Crystal  Space group  System  Method  Remark  Result
Pt$_3$Nb/a-ZrO$_2$ interface  -  -  DFT-r2SCAN  a learned potential made the glass; this method failed a lab check: effective work function on HfO₂  metal gate effective work function 4.64 eV
fcc copper (111)/triclinic HZO (110) [baddeleyite (110)], coincidence cell 4  -  -  r²SCAN+rVV10  -  closest atomic contact across the interface 1.99 Å; dipole potential step across the interface 1.60 eV
Sc$_3$Ga$_4$  #71  (112) facet  DFT-PBEsol  -  surface energy 1.2 J/m2
P42/nmc Zn3P2(101) on C2/c PrNbO4(22-1)  -  -  r²SCAN+rVV10  -  ideal work of separation (W$_{sep}$) 0.964 J/m2; closest atomic contact across the interface 1.94 Å; dipole potential step across the interface 0.377 eV
face-centered cubic aluminum (111)/monoclinic tantalum diarsenide (100), coincidence cell 4  -  -  r²SCAN+rVV10  -  ideal work of separation (W$_{sep}$) 2.07 J/m2; closest atomic contact across the interface 2.44 Å; contact potential -0.824 eV
hexagonal niobium diselenide (0001)/rhombohedral La$_2$GeI$_2$ (0001)  -  -  r²SCAN+rVV10  this method failed a lab check: work of separation  ideal work of separation (W$_{sep}$) 0.246 J/m2
P42/nmc ZrO2(101) on R-3m Sb2Te3(0001)  -  -  r²SCAN+rVV10 with HSE06 band edges  -  valence band step from the substrate to the film -3.11 eV; conduction band step from the substrate to the film 2.37 eV
Im-3m W(110) on Cmc21 SrBi2Ta2O9(100)  -  -  r²SCAN+rVV10 with HSE06 band edges  this method failed a lab check: a barrier's change between two metals on one substrate  n-type barrier height 0.975 eV; p-type barrier height 2.76 eV
tetragonal molybdenum disilicide (101)/tetragonal bismuth oxytelluride (101)  -  -  r²SCAN+rVV10  this method failed a lab check: work of separation  ideal work of separation (W$_{sep}$) 1.52 J/m2
magnesium oxide (001) with a titanium (0001) overlayer  -  -  r²SCAN+rVV10  this method failed a lab check: a work of adhesion's change between two substrates  separation work 1.31 J/m2; work of adhesion (limited to the metal's work of cohesion) 1.31 J/m2; Young's contact angle 117 °
monolayer HfSSe stacked on monolayer PtSeTe  -  -  HSE06 with r²SCAN's spin-orbit shift  unreliable, as it has next to no gap  computed band gap E$_g$ of the bottom layer 1.13 eV; computed band gap E$_g$ of the top layer 1.41 eV
α-Ti$_3$AlC$_2$ (0001)/cubic indium antimonide (111)B stack, coincidence cell 2  -  -  r²SCAN+rVV10 with HSE06 band edges  this method failed a lab check: a barrier's change between two metals on one substrate  n-type barrier height 0.0332 eV; p-type barrier height 0.0556 eV